Computed values

compound & space group & system & functional & bromine Bader net charge at a total defect charge of +1 [e] \\
\hline
ordered Mg0.125Zn0.875Se & F-43m & Br_{Se} center, an ordered alloy, on the 16e site with 3 Zn + 1 Mg neighbours at a mean 2.47 Å & r2SCAN meta-GGA & -0.69 \\